Compound & Case & Functional & Remark & Result \\
\hline
amorphous SiO2 film surface with an areal OH density of 4.1/nm² & reaction [C7H5O2]* + Ru(EtCp)2 → EtCp* + [C7H5O2]Ru(EtCp) (Ru(EtCp)2 = bis(ethylcyclopentadienyl)ruthenium) at a full inhibitor layer of benzoic acid (bound by PhCOOH + OH* → C7H5O2* + H2O; 3.4 per nm²), 1.45 nm² cell, gas at 10 Pa & transition-state theory on optB88-vdW//r2SCAN+rVV10 & not checked against measurements; from a constrained structure, not a true saddle; one patch of a glass that a learned potential made; the slab has a lower form; with estimated vibrations & log10 of the rate constant of the reaction from the adsorbed state in s⁻¹ (250 °C) -41.6; log10 of the reaction probability per collision (250 °C) -50.3 \\
Co(0001) with 1 ML of H in fcc hollow sites & MoCl5 adsorbed, 0.84 nm² cell & optB88-vdW//r2SCAN+rVV10 & not checked against measurements; a structure isn't fully relaxed; the adsorbed molecule has a nearly broken bond & molecular adsorption energy (negative if bound) -0.46 eV \\
hydroxylated m-ZrO2(-111) surface (4.5 bridging OH/nm²) & reaction O-H* + MoO2(acac)2 → O-MoO(OH)(acac)2* (MoO2(acac)2 = bis(acetylacetonato)dioxomolybdenum), 1.33 nm² cell & ωB97M-V//r2SCAN+rVV10 & r2SCAN+rVV10 missed its lab check on barriers; crowded by its periodic images; includes a rearrangement of the surface & activation barrier (from the adsorbed state) 1.70 eV \\
H–Si(110) (every top-layer Si singly H-terminated) & reaction Ru(dmbd)(CO)3 → Ru(dmbd)(CO)2* + CO (Ru(dmbd)(CO)3 = tricarbonyl(2,3-dimethylbutadiene)ruthenium), 1.25 nm² cell, gas at 10 Pa & transition-state theory on optB88-vdW//r2SCAN+rVV10 & not checked against measurements & log10 of the rate constant of desorption of the gaseous product in s⁻¹ (250 °C) 12.5 \\
bare Ir(111) & reaction Ru(tmm)(CO)3 → C7H5O3Ru* + H* (by C-H scission; Ru(tmm)(CO)3 = tricarbonyl(trimethylenemethane)ruthenium) at a full inhibitor layer of (dimethylamino)trimethylsilane (bound by SiMe3(NMe2) → SiC5H14N* + ½ H2; 1.9 per nm²), less one molecule per cell,, 1.59 nm² cell, gas at 10 Pa & transition-state theory on r2SCAN+rVV10 & not checked against measurements; other bonds change too; with estimated vibrations & log10 of the reverse rate constant in s⁻¹ (250 °C) 10.1; log10 of the reaction probability per collision (250 °C) 0.0 \\
O-precovered Mo(110) (θ = 0.5 ML, threefold hollows, 2×1 structure) & tricarbonyl(trimethylenemethane)ruthenium adsorbed on a full inhibitor layer of (dimethylamino)trimethylsilane (bound by SiMe3(NMe2) → SiC3H9* + C2H6N*; 1.1 per nm²), less one molecule per cell,, 1.82 nm² cell & transition-state theory on optB88-vdW//r2SCAN+rVV10 & not checked against measurements; with estimated vibrations & Arrhenius activation energy of molecular desorption (250 °C) 0.73 eV; log10 of the rate constant of molecular desorption in s⁻¹ (150 °C) 8.9; log10 of the rate constant of molecular desorption in s⁻¹ (250 °C) 10.5; log10 of the rate constant of molecular desorption in s⁻¹ (350 °C) 11.7 \\
bare copper(110) & MoO2Cl2 adsorbed on a full inhibitor layer of aniline (bound by aniline → C6H6N* + ½ H2; 3.7 per nm²), less one molecule per cell,, 1.08 nm² cell & r2SCAN+rVV10 & not checked against measurements & molecular adsorption energy (negative if bound) -2.87 eV \\
bare TiN(100) & reaction Mo(CO)6 → Mo(CO)5* + CO* at a full inhibitor layer of ethanethiol (bound by EtSH → C2H5S* + ½ H2; 5.0 per nm²), 1.78 nm² cell, gas at 10 Pa & transition-state theory on rev-vdW-DF2//r2SCAN+rVV10 & not checked against measurements; its electronic state is in doubt; the product can fall back, so it assumes a further step that takes 1 s; with estimated vibrations & log10 of the net rate per site in s⁻¹, ignoring competing reactions (150 °C) -26.3; log10 of the net rate per site in s⁻¹, ignoring competing reactions (250 °C) -22.5; log10 of the net rate per site in s⁻¹, ignoring competing reactions (350 °C) -21.4 \\
bare Ru(0001) & reaction RuO4 → RuO3* + O* at a full inhibitor layer of butyltrihydroxysilane (bound by Si(nBu)(OH)3 → SiC4H11O3* + ½ H2; 5.1 per nm²), 1.57 nm² cell & r2SCAN+rVV10 & not checked against measurements; other bonds change too & reaction energy (from the separated reactants to the adsorbed products) -4.48 eV \\
a-Si3N4 with an areal density of 4.3 per nm² for NH2 and 4.3 per nm² for NH & reaction N-H* + MoCl5 → N-MoCl4* + HCl at a full inhibitor layer of phenol (bound by phenol → C6H5O* + H*; 1.7 per nm²), less one molecule per cell,, 1.16 nm² cell, gas at 10 Pa & transition-state theory on r2SCAN+rVV10 & not checked against measurements; its edge-sharing tetrahedra may be unusually reactive; its electronic state is in doubt; one patch of a glass that a learned potential made; the slab has a lower form; with estimated vibrations & Arrhenius activation energy of the reaction from the adsorbed state (400 °C) 0.69 eV; log10 of the prefactor of the reaction from the adsorbed state in s⁻¹ (400 °C) 13.2; log10 of the rate constant of the reaction from the adsorbed state in s⁻¹ (400 °C) 8.0 \\
Si0.5Ge0.5(100):OH,H with OH on Si and H on Ge in each dimer, alternating sides along the row & reaction MoO2Cl2 → MoOCl2(H)* + O* (in which the surface's Si-Ge bond parts, with what it took from the surface in brackets, with further changes of bonds), 1.22 nm² cell & HSE06-D3(BJ)//r2SCAN+rVV10 & r2SCAN+rVV10 missed its lab check on barriers; a lower, reacted state exists; one random arrangement of the alloy & activation barrier (from the adsorbed state) 1.07 eV \\
amorphous HfO2 film surface with an areal OH density of 6.7/nm² & reaction acetone → C3H5O* + H* (as an enolate), 1.19 nm² cell & HSE06-D3(BJ)//r2SCAN+rVV10 & r2SCAN+rVV10 missed its lab check on barriers; one patch of a glass that a learned potential made & activation barrier (from the adsorbed state) 0.87 eV; transition-state energy (relative to the separated reactants) -0.22 eV \\
amorphous MoO3 surface bearing 4.1 OH groups per square nanometer, a model of the native oxide on Mo metal & reaction [C2H5O]* + MoO2Cl2 → Cl* + [C2H5O]MoO2Cl at a full inhibitor layer of ethanol (bound by EtOH + OH* → C2H5O* + H2O; 3.4 per nm²), less one molecule per cell,, 1.46 nm² cell & r2SCAN+rVV10 & not checked against measurements; in the adsorbed product the ligand only bridges to the surface; one patch of a glass that a learned potential made & reaction energy (from the separated reactants to the adsorbed products) -0.81 eV \\
bare W2N(001) isostructural with tetragonal β-Mo2N & reaction MoO2Cl2 → MoO2Cl* + Cl* at a full inhibitor layer of (dimethylamino)trimethylsilane (bound by SiMe3(NMe2) → SiC5H14N* + ½ H2; 2.0 per nm²), less one molecule per cell,, 1.46 nm² cell & optB88-vdW//r2SCAN+rVV10 & not checked against measurements; its electronic state is in doubt; the slab has a lower form & transition-state energy (relative to the separated reactants) -4.43 eV; activation barrier (from the adsorbed state) 0.74 eV; shift of the transition-state energy by the inhibitor (inhibited less uninhibited surface, each at its best site) 1.16 eV; reaction energy (from the separated reactants to the adsorbed products) -5.41 eV \\
bare NiSi(010), in the setting Pnma, whose b is the shortest axis & tricarbonyl(trimethylenemethane)ruthenium adsorbed on a full inhibitor layer of butanethiol (bound by BuSH → C4H9S* + H*; 4.4 per nm²), 1.13 nm² cell, gas at 10 Pa & transition-state theory on optB88-vdW//r2SCAN+rVV10 & not checked against measurements; the slab has a lower form; with estimated vibrations & log10 of the equilibrium fractional coverage by the intact molecule, ignoring reactions (250 °C) -7.2 \\
O-precovered W(110) (θ = 0.5 ML, threefold hollows, 2×1 structure) & reaction MoO2Cl2 → MoO2Cl* + Cl*, 1.13 nm² cell & r2SCAN+rVV10 & not checked against measurements; a structure isn't fully relaxed; other bonds change too & reaction energy (from the separated reactants to the adsorbed products, with the surface annealed) -2.91 eV \\
hydroxylated wurtzite ZnO(0001) (5.6 bridging OH/nm²) & reaction [C6H6N]* + MoCl5 → Cl* + [C6H6N]MoCl4 at a full inhibitor layer of aniline (bound by aniline + OH* → C6H6N* + H2O; 4.9 per nm²), less one molecule per cell,, 1.44 nm² cell & r2SCAN+rVV10 & not checked against measurements; from a constrained structure, not a true saddle; the polar slab has an unscreened field; the reference layer relaxed to a lower form & transition-state energy (relative to the separated reactants) 0.20 eV \\
bare Ta(110) & inhibitor layer of aniline (bound by aniline → C6H6N* + ½ H2), 1.23 nm² cell & rev-vdW-DF2//r2SCAN+rVV10 & r2SCAN+rVV10 missed its lab check on layers' densities and losses & saturation coverage (until sites run out or further molecules gain over 2.0 eV less than the first) 2.4 molecules per nm² \\
clean Mo(110) surface versus an a-SiO2 surface with 4.1 OH groups per nm² & initial uptake of bis(cyclopentadienyl)dimethylhafnium with no inhibitor, precursor at 10 Pa & transition-state theory on optB88-vdW//r2SCAN+rVV10 (no better than guessing on published processes) & r2SCAN+rVV10 missed its lab check on sticking probabilities; first steps on ideal surfaces, not a film's selectivity; one patch of a glass that a learned potential made; the slab has a lower form; this approach missed its lab check on selectivity; uptake on Mo(110) may be too high & log10 of the uptake rate on Mo(110) over that on SiO2 (150 °C) 0.0; log10 of the uptake rate on Mo(110) over that on SiO2 (250 °C) 0.0; log10 of the uptake rate on Mo(110) over that on SiO2 (350 °C) 0.0 \\
uncovered WC(0001) terminated by W & RuO4 adsorbed, 0.88 nm² cell & RPBE//r2SCAN+rVV10 & not checked against measurements; a bond of the adsorbed molecule is much longer than in the gas; a lower, reacted state exists & molecular adsorption energy (negative if bound) -5.34 eV \\
amorphous Al2O3 with 7.2 OH per nm², carrying the product of O-H* + Ru(EtCp)(dmpd) → O-Ru(EtCp)* + Hdmpd & reaction Ru(EtCp)* + H2 → RuH(EtCp)* + H* (with that H on an atom that held the fragment), 1.11 nm² cell, gas at 10 Pa & transition-state theory on rev-vdW-DF2//r2SCAN+rVV10 & not checked against measurements; a bond of the adsorbed molecule is much longer than in the gas; one patch of a glass that a learned potential made; the product can fall back, so it assumes a further step that takes 1 s; the slab has a lower form & log10 of the net rate per site in s⁻¹, ignoring competing reactions (150 °C) -14.8; log10 of the net rate per site in s⁻¹, ignoring competing reactions (250 °C) -14.0; log10 of the net rate per site in s⁻¹, ignoring competing reactions (350 °C) -13.5; log10 of the net rate per site in s⁻¹, ignoring competing reactions (450 °C) -13.1 \\
bare C54-TiSi2(001) slab & H2O adsorbed on a full inhibitor layer of bis(dimethylamino)dimethylsilane (bound by SiMe2(NMe2)2 → SiC4H12N* + C2H6N*; 1.3 per nm²), 1.57 nm² cell & transition-state theory on optB88-vdW//r2SCAN+rVV10 & r2SCAN+rVV10 missed its lab check on layers' densities and losses; the slab has a lower form & Arrhenius activation energy of molecular desorption (250 °C) 0.60 eV; log10 of the rate constant of molecular desorption in s⁻¹ (150 °C) 8.5; log10 of the rate constant of molecular desorption in s⁻¹ (250 °C) 9.9; log10 of the rate constant of molecular desorption in s⁻¹ (350 °C) 10.9; log10 of the rate constant of molecular desorption in s⁻¹ (450 °C) 11.5 \\
wurtzite CoO(0001) with 5.7 bridging OH per nm² (a model of cobalt's native oxide), carrying the product of O-H* + Mo(NtBu)2(NMe2)2 → O-Mo(NtBu)2(NMe2)* + HNMe2 & H2 adsorbed, 1.40 nm² cell & optB88-vdW//r2SCAN+rVV10 & not checked against measurements; the reference surface relaxed to a lower form; this method nearly closes the oxide's gap & molecular adsorption energy (negative if bound) -0.09 eV \\
clean distorted cubic-phase TaN(100) & reaction Hf(NMe2)4 → C8H23HfN4* + H* (by C-H scission, on the surface's metal atoms; Hf(NMe2)4 = tetrakis(dimethylamido)hafnium), 1.54 nm² cell, gas at 10 Pa & transition-state theory on r2SCAN+rVV10 & this method missed its lab check on sticking probabilities; a structure isn't fully relaxed; includes a rearrangement of the surface; the ideal slab's distortion is peculiar to this cell & Arrhenius activation energy of the reaction from the adsorbed state (250 °C) 0.81 eV; log10 of the prefactor of the reaction from the adsorbed state in s⁻¹ (250 °C) 11.3; log10 of the rate constant of the reaction from the adsorbed state in s⁻¹ (250 °C) 3.5 \\